DFT results

In5N2As3 in R3m, +0.8% [0001] uniaxial strain by DFT-r2SCAN => density of states within about 0.2 eV of the Fermi level 0.128 states/eV per atom
ordered Ti0.25Zr0.75O2 in P2/m, lattice fixed to that of TiRu3O8 by DFT-HSE06 => computed smallest direct gap 4.884 eV
Ca3MnO4 in P4/mmm by DFT-PBEsol (remark: not the ground state) => lowest optical phonon at the zone centre (negative if imaginary) -119.9 cm⁻¹
Hg2BaSi2S7 in Pc by HSE06@PBE => computed smallest direct gap 2.923 eV
NaCuBr2 in P4/mmm by DFT-PBE => lowest optical phonon at the zone centre (negative if imaginary) -75.05 cm⁻¹
Si6Ge3CSn2 in Cm, (001) biaxial strain, ε = -2.25% by DFT-r2SCAN => volume 20.4 Å³ per atom
MoW3S6Se2 in Imm2, (010) biaxial strain, ε = +1% by GFN1-xTB (tight binding) => volume 17.9 Å³ per atom
hcp Zn in P63/mmc by DFT-PBEsol => density of states within about 0.2 eV of the Fermi level 0.181 states/eV per atom, mean Fermi velocity 14.32 10⁵ m/s, Drude plasma energy (mean over directions) 9.214 eV, Drude plasma energy (in the basal plane) 8.444 eV, Drude plasma energy (along c) 10.59 eV, resistivity times mean free path, ρλ (mean over directions) 9.190 10⁻¹⁶ Ω m²; vs lab value: plasma energy = 10 eV, plasma energy = 10.01 eV